Calculated properties

Q: What does r²SCAN give for Ag2Zn6Al [C2/c]?
A: The plasma frequency is 5.17 eV, the RMS Fermi velocity is 8.89 ×10⁵ m/s, the ρ_0λ product is 17.4 ×10⁻¹⁶ Ω m², the min. plasma freq. is 4.75 eV, the largest principal plasma frequency is 5.59 eV and the product of bulk resistivity and mean free path (ρ_0λ) along the optimal axis is 15.6 ×10⁻¹⁶ Ω m².

Task: estimate the r²SCAN result for Cu2RuSc3 [No. 65].
Answer: plasma frequency 4.16 eV, RMS Fermi velocity 4.15 ×10⁵ m/s, ρ_0λ product 12.4 ×10⁻¹⁶ Ω m², min. plasma freq. 4.05 eV, largest principal plasma frequency 4.24 eV and product of bulk resistivity and mean free path (ρ_0λ) along the optimal axis 11.9 ×10⁻¹⁶ Ω m²

Q: What does r²SCAN give for Ti2Ta2Mo3 [C2/m]?
A: The plasma frequency is 4.26 eV, the RMS Fermi velocity is 3.32 ×10⁵ m/s, the ρ_0λ product is 10.0 ×10⁻¹⁶ Ω m², the min. plasma freq. is 3.84 eV, the largest principal plasma frequency is 4.70 eV and the product of bulk resistivity and mean free path (ρ_0λ) along the optimal axis is 8.37 ×10⁻¹⁶ Ω m².

Q: What does r²SCAN give for Pd2Co2Zr7 [No. 44]?
A: The plasma frequency is 2.29 eV, the RMS Fermi velocity is 2.09 ×10⁵ m/s, the ρ_0λ product is 21.8 ×10⁻¹⁶ Ω m², the min. plasma freq. is 1.58 eV, the largest principal plasma frequency is 3.27 eV and the product of bulk resistivity and mean free path (ρ_0λ) along the optimal axis is 12.0 ×10⁻¹⁶ Ω m².

Q: What does r²SCAN give for InMg16La2 [No. 160]?
A: The plasma frequency is 2.82 eV, the RMS Fermi velocity is 5.07 ×10⁵ m/s, the ρ_0λ product is 33.4 ×10⁻¹⁶ Ω m², the min. plasma freq. is 2.75 eV, the largest principal plasma frequency is 2.95 eV and the product of bulk resistivity and mean free path (ρ_0λ) along the optimal axis is 29.8 ×10⁻¹⁶ Ω m².

Q: What does r²SCAN give for AuMgCa [No. 189]?
A: The plasma frequency is 4.29 eV, the RMS Fermi velocity is 5.71 ×10⁵ m/s, the ρ_0λ product is 16.6 ×10⁻¹⁶ Ω m², the min. plasma freq. is 4.01 eV, the largest principal plasma frequency is 4.81 eV and the product of bulk resistivity and mean free path (ρ_0λ) along the optimal axis is 14.1 ×10⁻¹⁶ Ω m².

Task: estimate the r²SCAN result for In3Mg2La [No. 194].
Answer: plasma frequency 4.34 eV, RMS Fermi velocity 6.24 ×10⁵ m/s, ρ_0λ product 17.2 ×10⁻¹⁶ Ω m², min. plasma freq. 3.85 eV, largest principal plasma frequency 5.17 eV and product of bulk resistivity and mean free path (ρ_0λ) along the optimal axis 12.4 ×10⁻¹⁶ Ω m²

Task: estimate the r²SCAN result for VGeAs [P4/nmm].
Answer: plasma frequency 1.82 eV, RMS Fermi velocity 2.68 ×10⁵ m/s, ρ_0λ product 45.7 ×10⁻¹⁶ Ω m², min. plasma freq. 1.72 eV, largest principal plasma frequency 1.87 eV and product of bulk resistivity and mean free path (ρ_0λ) along the optimal axis 41.4 ×10⁻¹⁶ Ω m²

Q: What does r²SCAN give for Sc6Si2BiSe3 [C2/m]?
A: The plasma frequency is 2.93 eV, the RMS Fermi velocity is 5.48 ×10⁵ m/s, the ρ_0λ product is 32.5 ×10⁻¹⁶ Ω m², the min. plasma freq. is 2.62 eV, the largest principal plasma frequency is 3.28 eV and the product of bulk resistivity and mean free path (ρ_0λ) along the optimal axis is 26.9 ×10⁻¹⁶ Ω m².

Q: What does r²SCAN give for CaSr3Ba4 [No. 12]?
A: The plasma frequency is 0.56 eV, the RMS Fermi velocity is 1.38 ×10⁵ m/s, the ρ_0λ product is 232 ×10⁻¹⁶ Ω m², the min. plasma freq. is 0.44 eV, the largest principal plasma frequency is 0.62 eV and the product of bulk resistivity and mean free path (ρ_0λ) along the optimal axis is 191 ×10⁻¹⁶ Ω m².

Task: estimate the r²SCAN result for LaRu2Sn2 [I4/mmm].
Answer: plasma frequency 3.60 eV, RMS Fermi velocity 4.90 ×10⁵ m/s, ρ_0λ product 19.6 ×10⁻¹⁶ Ω m², min. plasma freq. 2.91 eV, largest principal plasma frequency 4.67 eV and product of bulk resistivity and mean free path (ρ_0λ) along the optimal axis 12.5 ×10⁻¹⁶ Ω m²

Task: estimate the r²SCAN result for In3Pd4Mg2 [No. 164].
Answer: plasma frequency 7.01 eV, RMS Fermi velocity 9.94 ×10⁵ m/s, ρ_0λ product 10.1 ×10⁻¹⁶ Ω m², min. plasma freq. 6.44 eV, largest principal plasma frequency 7.28 eV and product of bulk resistivity and mean free path (ρ_0λ) along the optimal axis 9.62 ×10⁻¹⁶ Ω m²

Task: estimate the r²SCAN result for In3AuY2 [No. 25].
Answer: plasma frequency 4.19 eV, RMS Fermi velocity 5.53 ×10⁵ m/s, ρ_0λ product 16.7 ×10⁻¹⁶ Ω m², min. plasma freq. 3.62 eV, largest principal plasma frequency 4.97 eV and product of bulk resistivity and mean free path (ρ_0λ) along the optimal axis 12.2 ×10⁻¹⁶ Ω m²

Q: What does r²SCAN give for Ga5InMg6 [No. 71]?
A: The plasma frequency is 8.82 eV, the RMS Fermi velocity is 13.3 ×10⁵ m/s, the ρ_0λ product is 8.84 ×10⁻¹⁶ Ω m², the min. plasma freq. is 8.18 eV, the largest principal plasma frequency is 9.18 eV and the product of bulk resistivity and mean free path (ρ_0λ) along the optimal axis is 8.35 ×10⁻¹⁶ Ω m².

Task: estimate the r²SCAN result for Au7AgCa2 [No. 115].
Answer: plasma frequency 4.78 eV, RMS Fermi velocity 6.90 ×10⁵ m/s, ρ_0λ product 17.0 ×10⁻¹⁶ Ω m², min. plasma freq. 4.15 eV, largest principal plasma frequency 5.84 eV and product of bulk resistivity and mean free path (ρ_0λ) along the optimal axis 10.6 ×10⁻¹⁶ Ω m²

Task: estimate the r²SCAN result for AlGa2Cu2 [No. 59].
Answer: plasma frequency 6.35 eV, RMS Fermi velocity 10.4 ×10⁵ m/s, ρ_0λ product 13.8 ×10⁻¹⁶ Ω m², min. plasma freq. 5.19 eV, largest principal plasma frequency 6.90 eV and product of bulk resistivity and mean free path (ρ_0λ) along the optimal axis 12.0 ×10⁻¹⁶ Ω m²

Q: What does r2SCAN+rVV10 give for Ag2SbBr6 [No. 58]?
A: The plasma frequency is 1.07 eV, the RMS Fermi velocity is 1.20 ×10⁵ m/s, the ρ_0λ product is 54.8 ×10⁻¹⁶ Ω m², the min. plasma freq. is 0.87 eV, the largest principal plasma frequency is 1.16 eV and the product of bulk resistivity and mean free path (ρ_0λ) along the optimal axis is 45.3 ×10⁻¹⁶ Ω m².

Task: estimate the r2SCAN+rVV10 result for Tl4SeS2 [No. 63].
Answer: plasma frequency 0.43 eV, RMS Fermi velocity 3.13 ×10⁵ m/s, ρ_0λ product 889 ×10⁻¹⁶ Ω m², min. plasma freq. 0.36 eV, largest principal plasma frequency 0.49 eV and product of bulk resistivity and mean free path (ρ_0λ) along the optimal axis 705 ×10⁻¹⁶ Ω m²

Q: What does r²SCAN give for Pd6CuAg [P4/mmm]?
A: The plasma frequency is 6.03 eV, the RMS Fermi velocity is 4.39 ×10⁵ m/s, the ρ_0λ product is 7.55 ×10⁻¹⁶ Ω m², the min. plasma freq. is 5.93 eV, the largest principal plasma frequency is 6.08 eV and the product of bulk resistivity and mean free path (ρ_0λ) along the optimal axis is 7.45 ×10⁻¹⁶ Ω m².

Q: What does r²SCAN give for Sc3AsP [No. 59]?
A: The plasma frequency is 2.27 eV, the RMS Fermi velocity is 2.73 ×10⁵ m/s, the ρ_0λ product is 26.8 ×10⁻¹⁶ Ω m², the min. plasma freq. is 1.81 eV, the largest principal plasma frequency is 2.86 eV and the product of bulk resistivity and mean free path (ρ_0λ) along the optimal axis is 16.6 ×10⁻¹⁶ Ω m².

Task: estimate the r²SCAN result for ZnNi4Ca2Ge3 [No. 115].
Answer: plasma frequency 4.58 eV, RMS Fermi velocity 4.69 ×10⁵ m/s, ρ_0λ product 11.5 ×10⁻¹⁶ Ω m², min. plasma freq. 3.81 eV, largest principal plasma frequency 4.92 eV and product of bulk resistivity and mean free path (ρ_0λ) along the optimal axis 9.58 ×10⁻¹⁶ Ω m²

Task: estimate the r²SCAN result for CuNi9Nb2 [No. 123].
Answer: plasma frequency 2.49 eV, RMS Fermi velocity 2.47 ×10⁵ m/s, ρ_0λ product 24.6 ×10⁻¹⁶ Ω m², min. plasma freq. 2.08 eV, largest principal plasma frequency 2.68 eV and product of bulk resistivity and mean free path (ρ_0λ) along the optimal axis 21.3 ×10⁻¹⁶ Ω m²

Task: estimate the r²SCAN result for RuV2Ta3 [No. 123].
Answer: plasma frequency 5.61 eV, RMS Fermi velocity 4.56 ×10⁵ m/s, ρ_0λ product 7.74 ×10⁻¹⁶ Ω m², min. plasma freq. 4.01 eV, largest principal plasma frequency 6.26 eV and product of bulk resistivity and mean free path (ρ_0λ) along the optimal axis 6.11 ×10⁻¹⁶ Ω m²

Task: estimate the r²SCAN result for BiCu4SrP2 [No. 123].
Answer: plasma frequency 4.46 eV, RMS Fermi velocity 6.92 ×10⁵ m/s, ρ_0λ product 17.7 ×10⁻¹⁶ Ω m², min. plasma freq. 3.87 eV, largest principal plasma frequency 4.73 eV and product of bulk resistivity and mean free path (ρ_0λ) along the optimal axis 15.3 ×10⁻¹⁶ Ω m²

Task: estimate the r²SCAN result for Rh3NdSi2 [No. 74].
Answer: plasma frequency 2.86 eV, RMS Fermi velocity 5.69 ×10⁵ m/s, ρ_0λ product 36.0 ×10⁻¹⁶ Ω m², min. plasma freq. 2.18 eV, largest principal plasma frequency 3.80 eV and product of bulk resistivity and mean free path (ρ_0λ) along the optimal axis 22.5 ×10⁻¹⁶ Ω m²

Task: estimate the r²SCAN result for InTi4GeC2 [No. 187].
Answer: plasma frequency 3.62 eV, RMS Fermi velocity 4.37 ×10⁵ m/s, ρ_0λ product 16.7 ×10⁻¹⁶ Ω m², min. plasma freq. 2.65 eV, largest principal plasma frequency 4.01 eV and product of bulk resistivity and mean free path (ρ_0λ) along the optimal axis 13.6 ×10⁻¹⁶ Ω m²

Q: What does r²SCAN give for Au2La2Ca [No. 127]?
A: The plasma frequency is 2.96 eV, the RMS Fermi velocity is 2.77 ×10⁵ m/s, the ρ_0λ product is 17.5 ×10⁻¹⁶ Ω m², the min. plasma freq. is 2.94 eV, the largest principal plasma frequency is 2.98 eV and the product of bulk resistivity and mean free path (ρ_0λ) along the optimal axis is 17.5 ×10⁻¹⁶ Ω m².

Task: estimate the r²SCAN result for RhRuNbSc [No. 216].
Answer: plasma frequency 4.03 eV, RMS Fermi velocity 3.62 ×10⁵ m/s and ρ_0λ product 11.6 ×10⁻¹⁶ Ω m²

Task: estimate the r²SCAN result for Ag3Y2 [No. 139].
Answer: plasma frequency 4.26 eV, RMS Fermi velocity 4.90 ×10⁵ m/s, ρ_0λ product 14.3 ×10⁻¹⁶ Ω m², min. plasma freq. 4.06 eV, largest principal plasma frequency 4.36 eV and product of bulk resistivity and mean free path (ρ_0λ) along the optimal axis 13.9 ×10⁻¹⁶ Ω m²

Q: What does r²SCAN give for MoTiC2 [No. 166]?
A: The plasma frequency is 5.12 eV, the RMS Fermi velocity is 5.69 ×10⁵ m/s, the ρ_0λ product is 10.9 ×10⁻¹⁶ Ω m², the min. plasma freq. is 4.31 eV, the largest principal plasma frequency is 5.48 eV and the product of bulk resistivity and mean free path (ρ_0λ) along the optimal axis is 9.48 ×10⁻¹⁶ Ω m².

Q: What does r²SCAN give for Ba2PdAu [P4/mmm]?
A: The plasma frequency is 4.31 eV, the RMS Fermi velocity is 6.73 ×10⁵ m/s, the ρ_0λ product is 18.0 ×10⁻¹⁶ Ω m², the min. plasma freq. is 4.29 eV, the largest principal plasma frequency is 4.35 eV and the product of bulk resistivity and mean free path (ρ_0λ) along the optimal axis is 17.2 ×10⁻¹⁶ Ω m².

Task: estimate the r²SCAN result for Al7AuCa2 [No. 99].
Answer: plasma frequency 4.20 eV, RMS Fermi velocity 8.03 ×10⁵ m/s, ρ_0λ product 23.8 ×10⁻¹⁶ Ω m², min. plasma freq. 1.57 eV, largest principal plasma frequency 5.03 eV and product of bulk resistivity and mean free path (ρ_0λ) along the optimal axis 16.9 ×10⁻¹⁶ Ω m²